DFT results

monoclinic Cs2LiSbI4Br2 in Pm
functional: GGA-PBE
remark: doubtful: the cell and its end members may not have kept one structure
energy relative to the composition-weighted average of Cs2LiSbBr6 and Cs2LiSbI6 in their Amm2 forms: -2.923 meV/atom